| formula | space group | case | functional | remark | result | experiment |
|---|---|---|---|---|---|---|
| Al₃AuO₆ | No. 2 | P = 2 GPa | BLYP+D3(BJ) | - | hole mass (harmonic mean over directions) 2.078 m_e | - |
| SiCl₂F₃At | No. 64 | P = 0.5 GPa | r²SCAN+D3(BJ)-ATM | - | mean electron effective mass 1.33 m_e | - |
| Ca₂CrVO₆ | No. 12 | - | HSE06 | - | computed band gap 1.87 eV | - |
| bismuth manganite | No. 160 | - | PBEsol | - | density of states within about 0.2 eV of the Fermi level 0.135 states/eV per atom; spin polarisation near the Fermi level 84.24 %; largest spin moment on one atom 3.630 μB | BiMnO3 (monoclinic perovskite, C2): ordered moment 3.2 μB (for Mn, 20 K, neutron powder diffraction) |
| NiAg₄Al₅ | No. 156 | - | PBEsol | - | density of states within about 0.2 eV of the Fermi level 0.369 states/eV per atom | - |
| Zn₂LiGaSe₄ | No. 38 | - | HSE06 | - | onset of strong absorption (10 per μm) 3.270 eV; reflectance at 589 nm 19.46 %; refractive index at 589 nm 2.576; extinction coefficient at 589 nm 0.081; refractive index at 193 nm 2.551; extinction coefficient at 193 nm 1.891 | - |
| ordered PtS₀.₂Se₀.₈Te | No. 156 | +1% isotropic strain within the (0001) plane | rev-vdW-DF2 | - | density of states within about 0.4 eV of the Fermi level 0.380 states/eV per atom; energy relative to the unstrained cell 2.225 meV/atom; mean in-plane stress, positive in tension 1.602 GPa | - |
| Ge4RuP4 | P1 | -1.5% uniaxial strain along [100] | r²SCAN | - | volume 18.0 Å³/atom | - |
| PuNTe | P4/nmm | - | MS0 | - | net magnetic moment 1.15 μB/atom | - |
| ordered In₀.₂₅Al₀.₆₂₅Ga₀.₁₂₅Te₀.₅S₀.₅ | No. 8 | +3.6% isotropic strain within the (100) plane | PET-OMAD-S+D3(BJ) (machine-learned potential) | - | energy relative to the unstrained cell 11.03 meV/atom; mean in-plane stress, positive in tension 1.280 GPa | - |
| CaZrTeO₆ | No. 149 | - | LDA (VWN) | - | computed smallest direct gap 2.929 eV | - |
| BaSb₃ | No. 14 | - | TASK | - | computed band gap 0.99 eV | - |
| CsCuAs | No. 12 | - | PET-OMAD-S (machine-learned potential) | without LO-TO splitting | highest zone-center phonon frequency 308 cm-1 | - |
| K₂AuAgTe₂ | No. 12 | - | LDA | - | hole mass (harmonic mean over directions) 0.540 m_e | - |
| W₃Pt₂Ni | No. 123 | - | PBEsol | - | volume 14.4 Å³/atom | - |
| CH₄N₂Se | No. 18 | P = 3 GPa | DD-r²SCANH | - | computed band gap 4.40 eV | - |